Calculated properties

1. Cs2PbSnF6 (space group P4/mmm, tetragonal): r²SCAN average electron effective mass 0.40 m_0
2. TlPbI3 (space group Pm-3m, cubic): GGA-PBE average electron effective mass 0.17 m_0